Li<sub>3</sub>Sb [Fm-3m, #225], -1.6% axial strain in the [110] direction
functional: GW (G₀W₀@PBEsol)
computed E<sub>g</sub>: 1.23 eV
experimental value: unstrained Li3Sb (β, Fm-3m): band gap = 1.25 eV

cubic BAs
functional: PBE0
computed E<sub>g</sub>: 2.55 eV
experimental value: band gap = 1.8 eV (approximate value)

MgO [Fm-3m, #225], biaxially strained by -2.4% in the (001) plane
functional: GW (G₀W₀@PBE)
computed E<sub>g</sub>: 7.49 eV
experimental value: unstrained MgO (NaCl type, Fm-3m): band gap = 8.0 eV

HgZn<sub>2</sub>SSe<sub>2</sub> [I-4m2, #119]
functional: mBJ
computed E<sub>g</sub>: 1.65 eV